Calculated properties

With BEEF-vdW against the same mixture, we obtain for MoTeO6 (No. 148) (compare: mixture) a ΔE vs. competing-phase mixture (BEEF-vdW) of 73 meV atom⁻¹. Calculations on rock-salt niobium monocarbide (No. 225) (compare: mixture) with BEEF-vdW against the same mixture yield a ΔE vs. competing-phase mixture (BEEF-vdW) of 19 meV atom⁻¹. Calculations on ordered Ba0.5Sr0.5Al3 (No. 25) (compare: mixture) with BEEF-vdW against the same mixture yield a ΔE vs. competing-phase mixture (BEEF-vdW) of 28 meV atom⁻¹. Calculations on NiSi3As (No. 164) (compare: mixture) with BEEF-vdW against the same mixture yield a ΔE vs. competing-phase mixture (BEEF-vdW) of 36 meV atom⁻¹. Calculations on KTh3As4 (No. 166) (compare: mixture) with BEEF-vdW against the same mixture yield a ΔE vs. competing-phase mixture (BEEF-vdW) of -1 meV atom⁻¹.